First-principles data

formula  space group  case  theory  electron effective mass [m_e]
periclase (magnesia)  -  -0.8% uniaxial strain along [001]  PBE  0.35
GaAl2P3  I-4m2  +0.8% uniaxial strain along [001]  PBEsol  0.33
K₂Li₂TeS  Imma  -  PBEsol  0.28
2H-AgGaO2  P63/mmc  -  LDA  0.34